Calculated properties

According to HSE06, a (110)-oriented full-Heusler ScPd₂Sn surface (6.9 Å thick) has a near-Fermi-level density of states (DOS, window half-width ≈ 0.2 eV) of 0.330 states/eV per atom.
At the r²SCAN level, a (001)-oriented La₂In surface (Pnma) (9.8 Å thick) shows a near-Fermi-level density of states (DOS, window half-width ≈ 0.2 eV) of 1.069 states/eV per atom.
At the PBEsol level, a (001)-oriented Ta₂Al surface (I4₁/amd) (19.4 Å thick) shows a near-Fermi-level density of states (DOS, window half-width ≈ 0.2 eV) of 0.563 states/eV per atom.
According to mBEEF, a (100)-oriented HfTi₂N surface (Cmmm) (11.4 Å thick) has a near-Fermi-level density of states (DOS, window half-width ≈ 0.2 eV) of 0.682 states/eV per atom.